First-principles data

compound; symmetry; case; method; remark; result; experimental value
Al3As3BiGa; R3m, No. 160; -; r2SCAN; -; "density ρ 4.862 g/cm3; average nearest-neighbour interatomic distance 2.510 Å; cell parameter a 8.270 Å; c 10.11 Å; average distance from the Bi site to its 4 nearest neighbors 2.649 Å"; -
Ta4WMo; P4/mmm; -; PET-OMat-S (machine-learned potential); without LO-TO splitting; maximum zone-center phonon frequency (no LO-TO splitting) 209 cm⁻¹; -
MoN3Ta2; R32, No. 155; -; r2SCAN; -; V/N 11 Å³ per atom; -
Al2InN4Sc; P-4m2, No. 115; -; PBEsol; -; static dielectric constant κ 11; -
AgCuRhTa; F-43m, No. 216; -; r2SCAN; -; V/N 15 Å³ per atom; -
Cd2HgSe3; Cc, No. 9; ε_biax = +0.75% in the (001) plane; Stillinger-Weber (force field); -; "strain energy 1.006 meV atom⁻¹; mean biaxial stress (tension positive) 0.769 GPa"; -
chromium dioxide; R3m, No. 160; -; LDA; -; wavenumber of the lowest-lying optical phonon at the Brillouin zone centre (negative if imaginary) 498.0 cm⁻¹; -
NbWSi2C4; P3m1; -; HSE06; -; ΔEf 0.1 eV atom⁻¹; -
IrNi4; I4/m, No. 87; -; N12; -; calculated bandgap energy 0.0 eV; -
Cd2Hg2SSeTe2; Cmm2, No. 35; -; LDA; -; "modulus of rigidity (Hill average) 14.24 GPa; Young's modulus (Voigt–Reuss–Hill average) 39.14 GPa; highest Γ-point phonon frequency of the simulation cell 253.1 cm⁻¹; Hill-averaged Poisson ratio 0.375; longitudinal acoustic velocity (polycrystalline average) 3.208 km/s; transverse acoustic velocity vT in polycrystalline form 1.435 km/s"; -
SrMgAgSi2; I-4m2; -; PET-OMat-S (machine-learned potential); -; V/N 21 Å³ per atom; -
K6B2Sb2AsP; P1; -; SevenNet-l3i5 (machine-learned potential); -; V/N 34 Å³ per atom; -
CuMo6Rh; Pm-3, No. 200; -; HSE06; doubtful: it includes the strain energy of another functional's geometry; ΔEf 0.1 eV atom⁻¹; -
Fr2SSe2; Cmc21, No. 36; -; r²SCAN+D3(BJ)-ATM+SOC; doubtful; hole conductivity effective mass (directional harmonic mean) 3.668 m_e; -
AuMgY2; P4/mmm, No. 123; -; HSE06; -; calculated bandgap energy 0.0 eV; -
MgS; P42/mnm; -; r2SCAN; -; ΔEf -1.6 eV atom⁻¹; MgS (Fm-3m): formation enthalpy -347 kJ/mol, or -1.8 eV/atom (298 K)